DFT results

4H-silicon carbide, silicon-site molybdenum, 4H polytype, charge -1, spin 3/2, on the quasi-cubic site of Si, about Cs symmetry, nucleus: Si with 4 C at 1.84 to 1.90 Å, 3.09 Å from the atom with the most spin, mean of 2 alike by r2SCAN on HSE06 geometries (remark: the isotropic part lacks core polarization) -> isotropic ²⁹Si hyperfine coupling a -23.0 MHz, axial ²⁹Si hyperfine coupling b (A∥ = a + 2b) -0.80 MHz